Simulation summary

crystal & system & functional & remark & result \\
\hline
H-terminated Ge(111) (one H per surface Ge atom) & etch step (*Ge)GeH3 → *GeH + GeH2(g) (GeH2 leaving; once the site has reacted with 2 H2), 1.25 nm² cell & rev-vdW-DF2//r²SCAN+rVV10 & r2SCAN+rVV10 missed its lab check on barriers; a lower path may exist; the products lie above the transition state; the saddle covers only part of the step & activation barrier 1.33 eV; overall barrier (largest rise from any state to a later one, desorption included) 1.82 eV \\
hydroxylated α-cristobalite SiO₂(101) (4.9 OH/nm², single silanols) & etch step (*O)3SiF + HF(g) → (*O)2SiF2 + *OH (HF breaking the Si-O back bond; biaxially strained by -4%), 1.50 nm² cell & RPBE//r²SCAN+rVV10 & r2SCAN+rVV10 missed its lab check on barriers & activation barrier (from the adsorbed state) 1.73 eV; transition-state energy (relative to the separated reactants) 1.36 eV; reverse barrier 0.74 eV \\
β-Si3N4(0001) with 6.0 NH2 and 6.0 NH per nm² & reaction N-H* + SiMe(OMe)3 → N-SiMe(OMe)2* + MeOH (first ligand exchange), 1.50 nm² cell & RPBE//r²SCAN+rVV10 & r2SCAN+rVV10 missed its lab check on barriers; a higher saddle may lie on the way & activation barrier (from the adsorbed state) 1.67 eV; transition-state energy (relative to the separated reactants) 1.92 eV; reverse barrier (from the adsorbed products) 0.80 eV; overall barrier (largest rise from any state to a later one, desorption included) 1.92 eV \\